DFT results

[r2SCAN+rVV10] unsupported (112) nanosheet comprising 16 cationic layers of t-Hf0.5Zr0.5O2 (P42/nmc), indexed with a = 3.6 Å, b = 3.6 Å, c = 5.2 Å, alternating Hf/Zr layers, no adsorbates (remark: not checked against measurements; it may have no barrier to the lower form; only metastable): spacing between cation layers 1 and 2 (counted from the surface, mean of both faces) = 1.494 Å, spacing between cation layers 2 and 3 (counted from the surface, mean of both faces) = 2.047 Å, spacing between cation layers 3 and 4 (counted from the surface, mean of both faces) = 1.762 Å, spacing between cation layers 4 and 5 (counted from the surface, mean of both faces) = 1.832 Å, spacing between cation layers 5 and 6 (counted from the surface, mean of both faces) = 1.810 Å, spacing between cation layers 6 and 7 (counted from the surface, mean of both faces) = 1.809 Å
[r2SCAN+rVV10] freestanding (-111)-oriented monoclinic HfO2 (P21/c) thin film with a thickness of 5 cation layers, 2 × (O → 2 F) per face per cell, cell area 44 Å² (remark: not checked against measurements): spacing between cation layers 1 and 2 (counted from the surface, mean of both faces) = 3.142 Å, spacing between cation layers 2 and 3 (counted from the surface, mean of both faces) = 3.140 Å
[r2SCAN+rVV10] freestanding (111)-oriented ZrO2 thin film 5 cation layers thick, cut from the ferroelectric orthorhombic Pca2_1 phase, c-axis polarization, 3 HCl added to each side of the slab, in-plane cell area 46 Å² (remark: not checked against measurements; it may have no barrier to the lower form; only metastable): spacing between cation layers 1 and 2 (counted from the polarization's positive face) = 2.961 Å, spacing between cation layers 2 and 3 (counted from the polarization's positive face) = 2.992 Å, spacing between cation layers 3 and 4 (counted from the polarization's positive face) = 2.990 Å, spacing between cation layers 4 and 5 (counted from the polarization's positive face) = 3.037 Å